Mg₃CuAg₄ (space group I4/mmm, No. 139) by r²SCAN => mean interband ε″ (800–2500 nm) 12
MgPbAt₄ (space group C2/m, No. 12) by r2SCAN + spin-orbit coupling => VB spin splitting 0.00 meV, valence-band spin-splitting coefficient α 0.00 eV Å, spin-orbit-induced spin splitting in the conduction band 0.00 meV, spin-splitting coefficient αCB 0.00 eV Å
Ca3Mg4Cu2 (space group C2/m) by r²SCAN => (ρλ)_max (worst transport axis) 18.6 ×10⁻¹⁶ Ω m²
Na₄Co₃PaO₈ (space group C2/m, No. 12) by r2SCAN+U => magnetization 0.13 T
KTlReCl₆ (space group P3̄1c, No. 163) by r2SCAN+rVV10 => NN Re–Cl separation 2.36 Å, NN K–Cl separation 3.11 Å, NN Tl–Cl separation 3.15 Å
Bi₃InS₆ (space group Cmc2₁, No. 36) by r2SCAN+rVV10 => principal EFG component Vzz at the In site -8.22 ×10²¹ V/m², EFG asymmetry parameter η at the In site 0.07, absolute value of the nuclear quadrupole coupling constant of indium 153 MHz, highest ν_NQR(In) 25.6 MHz
MgBi (space group P2₁2₁2₁, No. 19) by r2SCAN+rVV10 => VB1–VB2 splitting 0.00 eV
V₁₂IrPt₃ (space group Pmmm, No. 47) by r²SCAN => density of states at the Fermi energy 1.06 per eV per atom
CrZn15 (space group P-6m2) by r²SCAN => chromium 3d occupation number per atom 5.4, band center ε_3d − EF of occupied Cr states -2.11 eV, zinc 3d occupation number per atom 10, band center ε_3d − EF of occupied Zn states -8.07 eV
Sc₄Ni₂Pd (space group R3̄m, No. 166) by r²SCAN => NN Sc–Ni separation 2.69 Å, NN Sc–Pd separation 2.79 Å
LaIr2GeAs (space group P4/nmm) by r²SCAN => formation energy from the elements -0.9 eV/atom
Nb₂Mn₃Pt₄ (space group C2/m, No. 12) by r²SCAN => formation energy from the elements -0.6 eV/atom